Calculated properties

- Rb2SnF6 (P-3), +5.4% shear strain between [0001] and [1-100]: PBE mean nearest-neighbour (NN) spacing 2.217 Å, shortest Rb–neighbor distance in the first coordination shell 2.945 Å, first-shell Rb bond distance (max.) 3.289 Å
- Bi2Te3, atomically thin sheet: HSE06 IP 5.7 eV
- CsRbF2 (P4/mmm, No. 123): PBE+D3(BJ) (remark: doubtful) hole effective mass (harmonic mean over directions) 1.990 m0
- Mo2V2S5Se3 (P3m1, No. 156), +1.6% [1-100] uniaxial strain: PBE+D3(BJ) mean transverse normal strain -0.298 %
- Gd2Co2NiSi5 (C2/c, No. 15): PBE+U largest local spin magnetic moment μ_spin 6.890 Bohr magnetons
- α-CsSnBr3, biaxially strained by -0.5% in the (110) plane: PBEsol calculated minimum direct band gap 0.176 eV
- Pb3HgMgTe5 (R3m, No. 160), +2.4% strain along the [0001] axis, no transverse cell relaxation: PBE mean nearest-neighbour (NN) spacing 3.160 Å, shortest Pb–neighbor distance in the first coordination shell 3.246 Å, first-shell Pb bond distance (max.) 3.350 Å
- NaLiBi2O6 (R3, No. 146): PBEsol+D3(BJ) volume 13 Å³ per atom
- Li2VNbO6 (R3): SevenNet-0 (machine-learned potential) minimum optical phonon frequency ω_min at the Γ point (imaginary modes negative) 127.3 cm^-1
- γ-GaSe (R3m), +3% biaxial strain in the (0001) plane, other dimensions held: PBE+D3(BJ) E_strain 14.24 meV atom⁻¹, half-trace of the in-plane stress tensor (compression negative) 3.084 GPa
- Fe3Rh20B6 (Fm-3m): PBE net magnetic moment μ 0.4 μB/atom
- BiMn2AsO6 (R3, No. 146): CHGNet 0.3.0 (machine-learned potential) (remark: without LO-TO splitting) highest Γ-point phonon frequency 614 cm^-1